Calculated properties

Calculations on the (110) face of orthorhombic BaYAgSe3 in Cmcm (film 12.1 angstroms in thickness) with r2SCAN yield a conduction band minimum below the vacuum level of 3.01 eV.
Calculations on the (11-20) face of rhombohedral CsRbHCl in R3m (film 6.8 angstroms in thickness) with PBEsol yield a conduction band minimum below the vacuum level of 0.91 eV.
With r2SCAN+rVV10, we obtain for the (010) face of lithium azide (LiN3) in C2/m (film 9.9 angstroms in thickness) a conduction band minimum below the vacuum level of 1.77 eV.
Calculations on the (100) face of orthorhombic Cs2HgClBr3 in Immm (film 10.9 angstroms in thickness) with PBEsol yield a conduction band minimum below the vacuum level of 3.96 eV.
With r2SCAN, we obtain for a (110)-oriented slab of Al2SbBi (ca. 9 Å thick, outermost bismuth exchanged for arsenic) a conduction band minimum below the vacuum level of 4.07 eV.
Calculations on a substitutional selenium impurity at the sulfur site (Se(S)) (site 1 of 3) in a sheet of InAlS3 (1-in-24 replacement) with HSE06 yield a conduction band minimum below the vacuum level of 4.35 eV.
Calculations on the (100) surface of CsKS in P4/nmm (10.1 Å film) with PBEsol yield a conduction band minimum below the vacuum level of 1.11 eV.
Calculations on a neutral tungsten monovacancy (V(W)) (12-fold site) in a sheet of WSTe (supercell of 36 atoms) with MS0 yield a conduction band minimum below the vacuum level of 4.64 eV.